First-principles data

compound; system; functional; remark; result
ZnO:Al (P63mc, [Al] = 2.6×10²¹ cm⁻³, 6.25% of Zn sites); neutral dopants in a periodic supercell, undoped r2SCAN lattice parameters, without SOC; HSE06 on r2SCAN geometries; not checked against measurements; "n/ND 1; calculated bandgap of the undoped material 2.514 eV"
Te-doped InAs (F-43m, 6.6×10²⁰ cm⁻³, 3.7% of As sites substituted); ordered neutral dopants, r2SCAN+rVV10 lattice parameters of the pristine host, spin-orbit coupling neglected; r²SCAN; not checked against measurements; n/ND 1
Ti-doped In2O3 (Ia-3, 9.5×10²⁰ cm⁻³, 3.12% of In sites substituted); neutral impurity under periodic boundary conditions, site surrounded by 6 O, site-symmetry group 2, cell held at the undoped r2SCAN lattice, without spin-orbit coupling; r²SCAN; "not checked against measurements; another form is close in energy, and other methods may prefer it"; n/ND 1
ZnO:Ge (P63mc, [Ge] = 1.2×10²¹ cm⁻³, 2.78% of Zn sites); neutral dopants in a periodic supercell, undoped r2SCAN lattice parameters, without SOC; TASK on r2SCAN geometries; not checked against measurements; n/ND 2
bulk SiGe (F-43m) in which Bi substitutes for 6.25% of the Si (N_Bi = 1.5×10²¹ cm⁻³); ordered alloy phase, periodic dopants in the neutral charge state, undoped r2SCAN lattice vectors, spin-orbit effects omitted; TASK on r2SCAN geometries; not checked against measurements; n/ND 1
GaN:Te (P6₃mc) with [Te] = 9.2×10²⁰ cm⁻³ (2.08% of N sites); neutral dopants in a periodic supercell, undoped r2SCAN lattice parameters, without SOC; TASK on r2SCAN geometries; not checked against measurements; n/ND 1
Si-doped InP (F-43m, 3.1×10²⁰ cm⁻³, 1.56% of In sites substituted); ordered neutral dopants, r2SCAN+rVV10 lattice parameters of the pristine host, spin-orbit coupling neglected; TASK on r2SCAN geometries; not checked against measurements; n/ND 1
P-doped 3C-SiC (F-43m) with 3.7% of the Si sites substituted (1.8×10²¹ cm⁻³); neutral dopants in a periodic supercell, undoped r2SCAN lattice parameters, without SOC; r²SCAN; not checked against measurements; n/ND 1